crystal & space group & case & theory & remark & result \\
\hline
Hf$_{3}$ZrO$_{8}$ & P$\bar{4}$m2 & ε$_{biax}$ = -2.25% in the (100) plane, all other strains zero & HSE06+BSE & - & n$_{BSE}$(589 nm) 2.293 \\
CsCaCO$_{3}$F & P$\bar{6}$m2 & - & LDA & - & orientationally averaged electronic relative permittivity ε$_{r}$,∞ 2.687; long-wavelength refractive index n$_{∞}$ averaged over polarisation directions 1.639; birefringence (n$_{e}$ − n$_{o}$) -0.120 \\
Co$_{4}$PtNi & P6/mmm & at 6 GPa & GGA-PBEsol & - & density of electronic states g(E) within roughly 0.2 eV on either side of the Fermi level 1.054 states/eV per atom; degree of spin polarisation around E$_{F}$ -74.34 %; max. atomic spin moment m$_{s}$ 1.758 Bohr magnetons \\
CdZrAg & P6$_{3}$/mmc & - & HSE06 & - & average volume per atom 20 Å3/atom \\
In$_{5}$AlP$_{4}$As$_{2}$ & P3m1 & - & GGA-PBEsol & - & wavenumber of the lowest-lying optical phonon at the Brillouin zone centre (negative if imaginary) 31.32 cm-1 \\
AgMgBO3 & P-1 & - & GGA-PBEsol & doubtful & reciprocal of the direction-averaged inverse hole effective mass 2.143 m0 \\
SrTl & Pm-3m & - & GGA-PBEsol & - & bulk modulus 30 GPa \\
Pb$_{2}$HfTiO$_{6}$ & Imm2 & at 12 GPa & SevenNet-l3i5+D3(BJ) (machine-learned potential) & - & average volume per atom 13 Å3/atom \\
Be$_{4}$MgSe$_{4}$Te & Imm2 & - & HSE06 & without LO-TO splitting & highest optical phonon frequency at Γ 573 cm-1 \\
beta-Ge3N4 & P63/m & +3.6% shear strain between [1-100] and [11-20] & revTPSS & - & calculated band gap 2.2 eV \\
DyTi2Co2 & I4/mmm & +0.75% uniaxial strain along [100] & PBEsol+U+SOC & - & calculated band gap 0.0 eV \\
Mg2Zn2STeSe2 & Pmm2 & - & GGA-PBEsol & doubtful & orientationally averaged electronic relative permittivity ε$_{r}$,∞ 6.179; long-wavelength refractive index n$_{∞}$ averaged over polarisation directions 2.486 \\